DFT results

Within HSE06 hybrid DFT, a (11-20)-oriented surface of intermetallic Sc₄RhInGa₂ [R-3m] (11.8 Å film) is found to have a computed band gap of 0.00 eV.

NiAu2In [I4/mmm] was studied in HISS, where its density of states within about 0.2 eV of the Fermi level equals 0.303 states/eV per atom and its mean Fermi velocity equals 12.42 10⁵ m/s.

Within r2SCAN meta-GGA, a (100)-oriented surface of Hg₄CdS₂Se₃ [Imm2] (8.5 Å film) is found to have an electron affinity of 4.73 eV.

Within DFT (PBEsol), a neutral Cu interstitial in NiPtF6 [R-3] (32-atom cell) is found to have a net spin moment of the cell of 7 μB and a largest spin moment on one atom of 1.565 μB.

Within PET-OMat-S (machine-learned potential), HfCoGe2 [P4/nmm] is found to have an energy of formation of -0.49 eV/atom.

A neutral Hf vacancy in Hf4CuGa [P4/mcc] (24-atom cell) was studied in DFT (PBEsol), where its density of states within about 0.4 eV of the Fermi level equals 1.017 states/eV per atom.

Within r2SCAN meta-GGA, intermetallic ZrPd₂Au [I4/mmm] is found to have a lattice constant a of 4.058 Å and a lattice constant c of 8.119 Å.

Indium substituting for germanium (In_Ge) in Sr₂Cu₃Ga₄Ge (strontium copper gallium germanide) [P-4m2] (1 in 4) was studied in BEEF-vdW (remark: doubtful: it includes the strain energy of another functional's geometry), where its substitution energy equals 0.15 eV.

Within mBEEF, a neutral O interstitial in ZrRh3Ge2 [P63/mmc] (36-atom cell) is found to have a density of states within about 0.4 eV of the Fermi level of 0.323 states/eV per atom.

Within DFT (PBEsol), a (010)-oriented surface of intermetallic TiTaPtAl₃ [Amm2] (11.6 Å film) is found to have a surface energy of 2.06 J/m2.

A (110)-oriented surface of intermetallic TaNbW₂ [Fm-3m] (9.1 Å film) was studied in DFT (PBEsol), where its surface energy equals 3.05 J/m2.

The (100) surface of Ag2In [Pnma] (11.9 Å film) was studied in optPBE-vdW, where its work function equals 4.43 eV.

Within DFT (PBEsol), a (11-20)-oriented surface of YInSnBr₆ (yttrium indium tin bromide) [P312] (11.1 Å film) is found to have an ionization energy of 6.01 eV.

A neutral Sc interstitial in Sc2Ga2GeO8 [C2/m] (26-atom cell) was studied in DFT-LDA (remark: doubtful: the moment doesn't fit the electron count, so bands are partly filled on this k-mesh), where its computed widest gap near the Fermi level equals 1.580 eV and its computed gap between filled and empty levels equals 0.000 eV.

A (010)-oriented surface of SrZn₂F₆ (strontium zinc fluoride) [C2/m] (6.0 Å film) was studied in N12, where its ionization energy equals 7.41 eV.

Within HSE06 hybrid DFT, LaYAu4 [P4/mmm] is found to have a density of states within about 0.2 eV of the Fermi level of 0.368 states/eV per atom.

Within r2SCAN+D3(BJ)+SOC, a (010)-oriented surface of Zr₃Ti₂N₅ (zirconium titanium nitride) [Immm] (6.7 Å film) is found to have a computed band gap of 0.00 eV.

Within r2SCAN meta-GGA, a (11-20)-oriented surface of intermetallic YNi₂CuGa₄ [R-3m] (4.1 Å film) is found to have a work function of 4.37 eV.

Within MACE-MPA-0 (machine-learned potential), intermetallic Co₂Cu₃NiAl₆ [Pm] is found to have a volume of 12.4 Å³/atom.

Cd substituting for Ga (site 2 of 2) in In2Ga3Sb5 [F222] (1 in 9) was studied in DFT (PBEsol), where its substitution energy equals 0.53 eV.

Germanium substituting for antimony (Ge_Sb) (site 1 of 3) in In₂Ga₃AlSb₆ (indium gallium aluminum antimonide) [P-4m2] (1 in 12) was studied in BLYP+D3(BJ) (remark: doubtful: it includes the strain energy of another functional's geometry), where its substitution energy equals 0.62 eV.

Platinum substituting for tin (Pt_Sn) in 2H-SnS₂ (1 in 9) was studied in r2SCAN+D3(BJ), where its substitution energy equals 0.02 eV.

Within HISS+SOC, the (100) surface of SrAuP [I41md] (10.7 Å film) is found to have a computed band gap of 0.00 eV.

A (110)-oriented surface of ZrPbO₄ (zirconium lead oxide) [I4₁md] (7.4 Å film) was studied in HSE06 hybrid DFT, where its computed smallest direct gap equals 2.671 eV.

A (101)-oriented surface of intermetallic Nb₅VW₄ [P4/mmm] (9.4 Å film) was studied in HSE06 hybrid DFT, where its density of states within about 0.2 eV of the Fermi level equals 0.710 states/eV per atom.

Within r2SCAN meta-GGA, a (100)-oriented surface of intermetallic YTi₂Ga₂ [I4/mmm] (6.0 Å film) is found to have a net moment of 0.73 μB/atom.

Within DFT-LDA, NaAlSe2 [I-42d] is found to have an energy of formation of -1.08 eV/atom.

Within DFT (PBEsol), a (100)-oriented surface of intermetallic HfNb₂Sn [P2₁/m] (8.5 Å film) is found to have a work function of 4.03 eV.

Ruthenium substituting for zinc (Ru_Zn) in Ti₂ZnN (titanium zinc nitride) [P6₃/mmc] (1 in 8) was studied in r2SCAN meta-GGA, where its substitution energy equals 0.32 eV.

Within SG4, AuCu2Sn3 [P-3m1] is found to have a density of states within about 0.4 eV of the Fermi level of 0.327 states/eV per atom.

A (100)-oriented surface of HfVO₄ (hafnium vanadium oxide) [C2/m] (12.1 Å film) was studied in TASK, where its net moment equals 0.17 μB/atom.

Within DFT (PBEsol), aluminum substituting for palladium (Al_Pd) in MoSi2-type PdTi₂ (1 in 9) is found to have a density of states within about 0.4 eV of the Fermi level of 0.812 states/eV per atom.